With PET-OMAD-S (machine-learned potential), we obtain for the (101) surface of TiV4Si3 (space group I4/mcm) (10.6 Å film) a surface energy σ of 2.3 J m-2.
With DFT-PBE, we obtain for a (11-20)-oriented surface of moncheite (platinum ditelluride) (10.1 Å thick layer) (remark: doubtful: it includes the strain energy of another functional's geometry) a surface energy σ of 0.8 J m-2.
Calculations on a (100)-oriented GaIn2Sc3N6 surface (space group No. 12) (14.5 Å thick layer) with DFT (r2SCAN) yield a surface energy σ of 2.0 J m-2.
Calculations on a (110)-oriented PdCoFe2 surface (space group No. 123) (5.7 Å thick layer) with PET-OMat-S (machine-learned potential) yield a surface energy σ of 2.0 J m-2.
Calculations on a (110)-oriented Sc2CN surface (space group No. 123) (9.2 Å thick layer) with PET-MAD-S 1.6 (machine-learned potential) yield a surface energy σ of 1.4 J m-2.
With DFT (LDA), we obtain for a (110)-oriented full-Heusler AlNi2Mn surface (4.0 Å thick layer) (remark: doubtful: it includes the strain energy of another functional's geometry) a surface energy σ of 2.4 J m-2.
Calculations on a (100)-oriented Cu6Pt surface (space group No. 12) (4.3 Å thick layer) with MEAM (force field) yield a surface energy σ of 1.2 J m-2.
With LAK, we obtain for a (110)-oriented cubic boron arsenide surface (space group No. 216) (5.1 Å thick layer) (remark: doubtful: it includes the strain energy of another functional's geometry) a surface energy σ of 1.6 J m-2.
Calculations on the (100) surface of D023 ZrAl3 (space group I4/mmm) (10.0 Å film) with DFT-PBEsol yield a surface energy σ of 1.9 J m-2.
With DFT-PBE, we obtain for the (001) surface of Ru2Sb2TeS (space group P21) (12.0 Å film) a surface energy σ of 1.4 J m-2.
With SevenNet-l3i5 (machine-learned potential), we obtain for the (010) surface of TiO2 (space group Pnma) (3.8 Å film) a surface energy σ of 0.3 J m-2. Experiment gives TiO2 (rutile, P42/mnm) a mean surface energy of 2.2 J/m² (anhydrous surface).
With PBE+D3(BJ), we obtain for a (110)-oriented zinc-blende aluminum phosphide surface (5.8 Å thick layer) a surface energy σ of 1.2 J m-2.
Calculations on the (010) surface of In3PAs2 (space group Imm2) (6.4 Å film) with PW91 (remark: doubtful: it includes the strain energy of another functional's geometry) yield a surface energy σ of 0.5 J m-2.
Calculations on the (11-20) surface of In3Al2P3As2 (space group R3m) (8.3 Å film) with PET-OMat-S (machine-learned potential) yield a surface energy σ of 0.6 J m-2.
With DFT (r2SCAN), we obtain for a (101)-oriented AuAg surface (space group No. 123) (9.4 Å thick layer) (remark: doubtful: it includes the strain energy of another functional's geometry) a surface energy σ of 0.9 J m-2.
Calculations on a (11-20)-oriented HgZnSSe surface (space group No. 156) (4.1 Å thick layer) with MACE-MPA-0+D3(BJ) (machine-learned potential) yield a surface energy σ of 0.4 J m-2.
Calculations on a (110)-oriented β-cobalt aluminide surface (16.2 Å thick layer) with EAM (force field) yield a surface energy σ of 2.8 J m-2.
With DFT (r2SCAN), we obtain for the (10-10) surface of wurtzite InSb (space group P63mc) (4.0 Å film) a surface energy σ of 0.3 J m-2.
Calculations on a (001)-oriented orthorhombic rhodium germanide surface (16.1 Å thick layer) with DFT-PBEsol yield a surface energy σ of 1.8 J m-2.
With AM05, we obtain for a (001)-oriented MnP-type platinum monogermanide surface (6.0 Å thick layer) (remark: doubtful: it includes the strain energy of another functional's geometry) a surface energy σ of 1.4 J m-2.
With DFT-PBE, we obtain for the (10-10) surface of GaSn (space group P63/mmc) (7.6 Å film) a surface energy σ of 0.4 J m-2.
With DFT-PBE, we obtain for a (111)-oriented surface of cesium tin(IV) iodide (Cs2SnI6) (space group No. 225) (7.0 Å thick layer) a surface energy σ of 0.0 J m-2.
With DFT (r2SCAN), we obtain for the (11-20) surface of CsCrS2 (space group R-3m) (3.7 Å film) a surface energy σ of 0.2 J m-2.
Calculations on a (0001)-oriented Cd3Sc surface (space group No. 194) (7.4 Å thick layer) with DFT-PBE yield a surface energy σ of 0.8 J m-2.
Calculations on a (11-20)-oriented Al3ScN4 surface (space group No. 156) (4.8 Å thick layer) with DFT (r2SCAN) yield a surface energy σ of 2.1 J m-2.
With DFT-PBEsol, we obtain for a (11-20)-oriented InZr2C MAX phase surface (5.0 Å thick layer) a surface energy σ of 2.1 J m-2.
With DFT (r2SCAN), we obtain for a (001)-oriented rock-salt aluminum nitride surface (10.1 Å thick layer) a surface energy σ of 1.5 J m-2.
With DFT (LDA), we obtain for a (11-20)-oriented InAg2 surface (space group No. 160) (7.6 Å thick layer) a surface energy σ of 0.8 J m-2.
Calculations on a (11-20)-oriented InGaO3 surface (space group No. 161) (10.5 Å thick layer) with DFT (r2SCAN) yield a surface energy σ of 1.4 J m-2.
Calculations on a (110)-oriented CuAgTi2 surface (space group No. 99) (8.9 Å thick layer) with r2SCAN+SOC (remark: doubtful: it includes the strain energy of another functional's geometry) yield a surface energy σ of 1.9 J m-2.
Calculations on a (11-20)-oriented Cd4S3Se surface (space group No. 156) (10.6 Å thick layer) with AM05 (remark: doubtful: it includes the strain energy of another functional's geometry) yield a surface energy σ of 0.3 J m-2.
With r2SCAN+D3(BJ)-ATM, we obtain for a (100)-oriented ScLa3 surface (space group No. 44) (5.4 Å thick layer) (remark: doubtful: it includes the strain energy of another functional's geometry) a surface energy σ of 0.9 J m-2.